PBEsol+DMFT gives geikielite (MgTiO3) (R-3) (-4.5% uniaxial strain along [0001]) a largest long-lived d-shell local moment in the paramagnetic state of 0.000 Bohr magnetons and a maximum instantaneous local moment of a d shell of 1.166 Bohr magnetons.
PBEsol+DMFT predicts that TaMoRu3Rh3 (#187) has a largest long-lived d-shell local moment in the paramagnetic state of 0.100 Bohr magnetons, a maximum instantaneous local moment of a d shell of 1.787 Bohr magnetons and a mass enhancement factor of 1.147.
PBEsol+DMFT predicts that LuIrCoIn (F-43m) has a largest long-lived d-shell local moment in the paramagnetic state of 0.378 Bohr magnetons, a maximum instantaneous local moment of a d shell of 1.482 Bohr magnetons and a mass enhancement factor of 1.747.
PBEsol+DMFT gives W2Mo (#69) a largest long-lived d-shell local moment in the paramagnetic state of 0.077 Bohr magnetons, a maximum instantaneous local moment of a d shell of 1.729 Bohr magnetons and a mass enhancement factor of 1.038.
PBEsol+DMFT gives CrB-type VB ((100) biaxial strain, ε = +1.2%) a largest long-lived d-shell local moment in the paramagnetic state of 0.065 Bohr magnetons, a maximum instantaneous local moment of a d shell of 1.767 Bohr magnetons and a mass enhancement factor of 1.180.
PBEsol+DMFT predicts that VAu (P4/nmm) has a largest long-lived d-shell local moment in the paramagnetic state of 0.769 Bohr magnetons, a maximum instantaneous local moment of a d shell of 2.078 Bohr magnetons and a mass enhancement factor of 1.776.
PBEsol+DMFT predicts that VCoGe (P63/mmc) has a largest long-lived d-shell local moment in the paramagnetic state of 0.492 Bohr magnetons, a maximum instantaneous local moment of a d shell of 1.940 Bohr magnetons and a mass enhancement factor of 1.494.
PBEsol+DMFT predicts that Hf2Mo (#139) has a largest long-lived d-shell local moment in the paramagnetic state of 0.147 Bohr magnetons, a maximum instantaneous local moment of a d shell of 1.722 Bohr magnetons and a mass enhancement factor of 1.046.
PBEsol+DMFT predicts that LuNi2Si2 (#139) (ε_[100] = -2%, uniaxial) has a largest long-lived d-shell local moment in the paramagnetic state of 0.075 Bohr magnetons, a maximum instantaneous local moment of a d shell of 0.982 Bohr magnetons and a mass enhancement factor of 1.164.
PBEsol+DMFT predicts that Mo2Si (#139) has a largest long-lived d-shell local moment in the paramagnetic state of 0.103 Bohr magnetons, a maximum instantaneous local moment of a d shell of 1.742 Bohr magnetons and a mass enhancement factor of 1.104.
PBEsol+DMFT gives ScNiSn (#186) a largest long-lived d-shell local moment in the paramagnetic state of 0.098 Bohr magnetons, a maximum instantaneous local moment of a d shell of 0.993 Bohr magnetons and a mass enhancement factor of 1.201.
PBEsol+DMFT gives half-Heusler ZrCoBi (ε_[110] = -1%, uniaxial) a largest long-lived d-shell local moment in the paramagnetic state of 0.039 Bohr magnetons and a maximum instantaneous local moment of a d shell of 1.353 Bohr magnetons.
PBEsol+DMFT predicts that Zr3MoRh2 (#123) has a largest long-lived d-shell local moment in the paramagnetic state of 0.111 Bohr magnetons, a maximum instantaneous local moment of a d shell of 1.734 Bohr magnetons and a mass enhancement factor of 1.077.
PBEsol+DMFT gives alpha-MoTe2 a largest long-lived d-shell local moment in the paramagnetic state of 0.019 Bohr magnetons and a maximum instantaneous local moment of a d shell of 1.787 Bohr magnetons.
PBEsol+DMFT predicts that Zr2PdP3 (P-4m2) has a largest long-lived d-shell local moment in the paramagnetic state of 0.026 Bohr magnetons, a maximum instantaneous local moment of a d shell of 0.812 Bohr magnetons and a mass enhancement factor of 1.010.
PBEsol+DMFT gives VSn2S6 (#148) a largest long-lived d-shell local moment in the paramagnetic state of 0.571 Bohr magnetons, a maximum instantaneous local moment of a d shell of 1.836 Bohr magnetons and a mass enhancement factor of 1.452.